Simulation summary

According to DFT (PBEsol), Cu2Co4NbTi3 [Amm2] (remark: doubtful: the cell and its end members may not have kept one structure) has a Ti2Co2Cu–Nb2Co2Cu mixing energy (P4/mbm endmembers as reference) of 1.909 meV per atom. At the vdW-DF2 level, TiNb3Co4Cu2 [Amm2] (remark: doubtful: it includes the strain energy of another functional's geometry) shows a Ti2Co2Cu–Nb2Co2Cu mixing energy (P4/mbm endmembers as reference) of 5.712 meV per atom.